Computed values

Compound & Space group & Case & Theory & Bulk modulus K [GPa] & experiment \\
\hline
body-centered cubic V & - & - & SCAN & 201 & bulk modulus 161.9 GPa (isothermal) \\
cubic YSb & Fm3̄m & cell parameters taken from YAs & GGA-PBEsol & 129 & unstrained YSb (NaCl type, Fm-3m): bulk modulus 66 GPa \\
trigonal TaSiC₂ & P3m1 & - & PET-OMat-S (machine-learned potential) & 191 & - \\
TiWAl6 & P4/mmm & - & r²SCAN & 137 & - \\
Si-III & - & - & MACE-MPA-0 (machine-learned potential) & 67 & bulk modulus 117 GPa (Si-III (bc8), pressure derivative fixed at 5, compression) \\
Li6BSi2 & P-62m & - & PET-OMat-S (machine-learned potential) & 50 & - \\
CsCl-type CsAu & Pm3̄m & - & r²SCAN & 14 & - \\
trigonal ZrSe₂ & P3̄m1 & - & PBE+D3(BJ) & 36 & - \\